Calculated properties

* HfO2 (space group Pca21, orthorhombic), Ta substitutional on Hf (TaHf), charge 0, spin 1/2, about C1 symmetry, nucleus: Hf with 7 O at 2.04 to 2.23 Å, 3.5 Å from the atom with the most spin: r2SCAN on HSE06 geometries (remark: hardly checked against measurements for such a metal; the electron may be partly the host's own; the isotropic part lacks core polarization) A_iso(¹⁷⁷Hf) 8.76 MHz, dipolar ¹⁷⁷Hf hyperfine coupling constant T (A∥ = a_iso + 2T) 0.25 MHz